Simulation summary

ZnPd2In (space group P4/mmm); GGA-PBEsol; density of states within about 0.2 eV of the Fermi level 0.414 states/eV per atom; mean Fermi velocity 7.028 10⁵ m/s; shear modulus (Hill average) 36.10 GPa; Young's modulus (Hill average) 100.3 GPa; energy relative to the Fm-3m structure -5.04 meV/atom; Poisson's ratio (Hill average) 0.390
Ca3Cu2Be2P4 (space group P-3m1); GGA-PBEsol; volume 17 Å³ per atom
MnCr2Co5 (space group Cmmm, no. 65); GGA-PBEsol (remark: without LO-TO splitting); top optical phonon 317 cm⁻¹
CsTlSe (space group P4/nmm, no. 129); SevenNet-0 (machine-learned potential) (remark: doubtful: it relaxed to a cell whose proportions differ from the given one's by over 8%); lowest optical phonon at the zone centre (negative if imaginary) 29.79 cm⁻¹
Ti3N4 (space group Pnma); GGA-PBEsol; volume 10 Å³ per atom
TiMnCo4 (space group F-43m, no. 216); GGA-PBEsol; density of states within about 0.2 eV of the Fermi level 1.130 states/eV per atom; spin polarisation near the Fermi level -42.57 %; largest spin moment on one atom 3.322 μB
ScCu3P2 (space group P-3m1, no. 164); PET-OMat-S (machine-learned potential); energy of formation -0.5 eV per atom
IrSbTe (space group P213, no. 198); HSE; volume 22 Å³ per atom
Cu5Co7 (space group P3m1, no. 156), same cell size and shape as Rh5Co7; HSE; density of states within about 0.4 eV of the Fermi level 0.299 states/eV per atom; spin polarisation near the Fermi level -23.39 %; largest spin moment on one atom 2.199 μB
Pt7Co (space group I4/mmm, no. 139), same cell size and shape as Rh7Co; HSE; net moment 0.0 μB per atom
AgCu2AsSe4 (space group I-42m); r²SCAN; density of states within about 0.2 eV of the Fermi level 0.084 states/eV per atom; shear modulus (Hill average) 20.17 GPa; Young's modulus (Hill average) 54.67 GPa; elastic constant C11 82.15 GPa; elastic constant C12 56.67 GPa; elastic constant C13 54.27 GPa
SnGeSSe3 (space group P21/m), +3% biaxial strain in the (100) plane; mBJ; calculated smallest direct gap 1.093 eV
MoReTe4 (space group P-6m2), at 6 GPa; r²SCAN+rVV10; density of states within about 0.2 eV of the Fermi level 0.568 states/eV per atom
silica (space group P21/c, no. 14), -2.25% (100) biaxial strain; PET-OMAD-S (machine-learned potential) (remark: doubtful); energy relative to the unstrained cell 1.734 meV/atom; mean in-plane stress, positive in tension -0.815 GPa
BeCd5Te6 (space group P3m1, no. 156), +2.4% (11-20) biaxial strain; HSE; calculated smallest direct gap 1.393 eV
Y3AlN (space group Pm-3m, no. 221); PET-OMat-S (machine-learned potential); energy of formation -1.0 eV per atom
Cs2SnCl5Br (space group I4mm, no. 107); r²SCAN; bulk modulus 12 GPa
CuPS3 (space group P42/mnm, no. 136), P = 3 GPa; r²SCAN; volume 19 Å³ per atom
TiIrGe (space group P-6m2, no. 187); HISS; volume 15 Å³ per atom
KTlMnSnI6 (space group R3, no. 146); r²SCAN; calculated band gap 1.7 eV
selenium (space group C2/m, no. 12), P = 6 GPa; rev-vdW-DF2 (remark: doubtful); density of states within about 0.2 eV of the Fermi level 0.577 states/eV per atom
CsK2MnS4 (space group I-42m, no. 121); mBJ; net moment 0.2 μB per atom
SrPdPb3 (space group I4mm); r²SCAN; shear modulus (Hill average) 5.06 GPa; Young's modulus (Hill average) 14.70 GPa; elastic constant C11 55.00 GPa; elastic constant C12 52.50 GPa; elastic constant C13 47.61 GPa; elastic constant C33 65.99 GPa
SrMg2NiF8 (space group P2/m, no. 10), ↑↑ spin arrangement; mTASK; largest spin moment on one atom 1.853 μB